## formation of H3Si–N(NH2)–SiH3 from N(NH2) and H3Si–SiH3 by insertion
OrbMol (a learned potential, on PBE0 structures) results
insertion barrier relative to separated reactants: 11.94 kJ mol⁻¹
energy change of the reaction: -289.89 kJ mol⁻¹
S–T splitting of the inserting fragment: 66.27 kJ mol⁻¹

## the insertion of AlF into F3Si-NH2
MP2 (PySCF) results
insertion barrier relative to separated reactants: 89.68 kJ mol⁻¹
energy change of the reaction: -63.89 kJ mol⁻¹

## formation of H3C–GeCl(NH2)–SiH3 from GeCl(NH2) and H3C–SiH3 by insertion
OrbMol (a learned potential, on PBE0 structures) results
insertion barrier relative to separated reactants: 176.72 kJ mol⁻¹
energy change of the reaction: -39.31 kJ mol⁻¹

## the insertion of BF into H3C-SiH3
CCSD(T) at the basis limit results
insertion barrier relative to separated reactants: 140.34 kJ mol⁻¹
energy change of the reaction: -177.43 kJ mol⁻¹
S–T splitting of the inserting fragment: 352.78 kJ mol⁻¹

## formation of H3Si–SiHF–SiH2OH from SiHF and H3Si–SiH2OH by insertion
OrbMol (a learned potential, on PBE0 structures) results
insertion barrier relative to separated reactants: 7.14 kJ mol⁻¹
energy change of the reaction: -168.70 kJ mol⁻¹
S–T splitting of the inserting fragment: 179.26 kJ mol⁻¹

## formation of H3Si–AlF–SiH3 from AlF and H3Si–SiH3 by insertion
OrbMol (a learned potential, on PBE0 structures) results
insertion barrier relative to separated reactants: 155.92 kJ mol⁻¹
energy change of the reaction: -40.48 kJ mol⁻¹
S–T splitting of the inserting fragment: 70.23 kJ mol⁻¹

## formation of H3C–Al(OH)–SiH3 from Al(OH) and H3C–SiH3 by insertion
CCSD(T) at the basis limit results
insertion barrier relative to separated reactants: 176.84 kJ mol⁻¹
energy change of the reaction: -68.50 kJ mol⁻¹
S–T splitting of the inserting fragment: 295.92 kJ mol⁻¹

## formation of H3Si–SiH(OH)–SiH2Cl from SiH(OH) and H3Si–SiH2Cl by insertion
HSE06 (PySCF, basis: jun-cc-pV(Q+d)Z) results
insertion barrier relative to separated reactants: 5.69 kJ mol⁻¹
energy change of the reaction: -175.69 kJ mol⁻¹
S–T splitting of the inserting fragment: 139.95 kJ mol⁻¹

## formation of H3C–B(OH)–GeH3 from B(OH) and H3C–GeH3 by insertion
OrbMol (a learned potential, on PBE0 structures) results
insertion barrier relative to separated reactants: 131.72 kJ mol⁻¹
energy change of the reaction: -223.84 kJ mol⁻¹
S–T splitting of the inserting fragment: 276.15 kJ mol⁻¹

## formation of H3C–SiF2–SnH3 from SiF2 and H3C–SnH3 by insertion
MP2 (PySCF) results
insertion barrier relative to separated reactants: 107.52 kJ mol⁻¹
energy change of the reaction: -179.38 kJ mol⁻¹
S–T splitting of the inserting fragment: 289.51 kJ mol⁻¹

## the insertion of SiH(NH2) into H3C-SiH3
CCSD(T) at the basis limit results
insertion barrier relative to separated reactants: 109.31 kJ mol⁻¹
energy change of the reaction: -147.56 kJ mol⁻¹
S–T splitting of the inserting fragment: 175.75 kJ mol⁻¹